Formula  Space group  Case  Functional  Remark  Result
Sn3GeSi2N8  Pm, #6  ε_biax = -0.75% in the (100) plane  PBEsol  -  E_strained − E_unstrained 1.417 meV/atom; mean in-plane stress (negative in compression) -2.131 GPa
Mg2ZnHgSTe3  Pmm2  +1% biaxial strain in the (001) plane, other dimensions held  MACE-MPA-0 (machine-learned potential)  -  E_strained − E_unstrained 1.574 meV/atom; mean in-plane stress (negative in compression) 0.794 GPa
LiSbO2  P4mm  +1.6% uniaxial strain along [110], other dimensions held  rev-vdW-DF2  -  E_strained − E_unstrained 2.170 meV/atom; uniaxial stress (tension positive) 3.252 GPa
BN  Fmm2, #42  ε_biax = -1.2% in the (010) plane  rev-vdW-DF2  -  E_strained − E_unstrained 9.153 meV/atom; mean in-plane stress (negative in compression) -13.73 GPa
baddeleyite-type TiO2  P21/c  +3% biaxial strain in the (100) plane  PET-MAD-S 1.6 (machine-learned potential)  doubtful  E_strained − E_unstrained -12.78 meV/atom; mean in-plane stress (negative in compression) -1.012 GPa
WMo2N3  P-6m2, #187  ε_biax = +1% in the (11-20) plane  PET-OMat-S (machine-learned potential)  -  E_strained − E_unstrained 4.776 meV/atom; mean in-plane stress (negative in compression) 7.239 GPa
orthorhombic BaI2  -  ε_biax = +4.5% in the (001) plane  r2SCAN  -  E_strained − E_unstrained 15.53 meV/atom; mean in-plane stress (negative in compression) 1.223 GPa
TlBiS2  R-3m, #166  +1.5% biaxial strain in (0001), no Poisson relaxation  PET-OMat-S (machine-learned potential)  -  E_strained − E_unstrained 3.638 meV/atom; mean in-plane stress (negative in compression) 1.362 GPa
ordered GeTe0.25Se0.75  R3m, #160  +3.6% strain along [0001], no Poisson relaxation  PBEsol  doubtful  E_strained − E_unstrained 4.405 meV/atom
ordered Ge0.75Si0.25  C2/m, #12  +3% strain along [001], no Poisson relaxation  LDA  -  E_strained − E_unstrained 9.178 meV/atom; uniaxial stress (tension positive) 4.378 GPa
Ni3Fe  I4/mmm, #139  +2.4% biaxial strain in (001), no Poisson relaxation  CHGNet 0.3.0 (machine-learned potential)  -  E_strained − E_unstrained 10.44 meV/atom; mean in-plane stress (negative in compression) 6.390 GPa
Ba2NbSnO6  P4/mmm, #123  ε_biax = -0.75% in the (001) plane  MACE-MPA-0 (machine-learned potential)  -  E_strained − E_unstrained 1.339 meV/atom; mean in-plane stress (negative in compression) -1.969 GPa